formula, space group, functional, calculated band gap [eV]
In2TeSe2, R-3m, HSE06, 0.00
Sc6Hf6Ti4C11, R-3m, r2SCAN, 0.00